Compound, Case, Method, Remark, "log10 of the forward rate constant in s⁻¹ at 200 °C, per site at unit coverages", "log10 of the forward rate constant in s⁻¹ at 300 °C, per site at unit coverages", "log10 of the forward rate constant in s⁻¹ at 400 °C, per site at unit coverages"
reaction Ru(cymene)(chd)* + O* → Ru(cyclo[C(CH(CH2)(CH3))CHCHC(CH3)CHCH])(chd)* + OH* on Ru(10-15) precovered with 5.9 O per nm², "1.69 nm² cell, chd: 1,3-cyclohexadiene, cymene: p-cymene", harmonic transition-state theory on RPBE//rev-vdW-DF2, "the layer rearranges into a higher form than its reference, and a lower one may exist; an adsorbate's ring lies on the surface, and has nearly left its metal; an adsorbed state may be short-lived; it may split as it lands; the barrier may be far too high, as the path may not begin at the reactant's lowest pose; the search may have missed a lower arrangement of the layer; may be too fast, as any rise to the separated fragments isn't counted", -6.2, -2.9, -0.6